Calculated properties

According to optB88-vdW//rev-vdW-DF2, molybdenum phosphide (Mo$_8$P$_5$) [Pm] (remark: not checked against measurements) has an E$_f$ (from solid Mo and black phosphorus) of -0.45 eV atom⁻¹.
At the r2SCAN+rVV10//rev-vdW-DF2 level, Ta2P [Pnnm] (remark: not checked against measurements) shows an E$_f$ (from solid Ta and black phosphorus) of -0.83 eV atom⁻¹.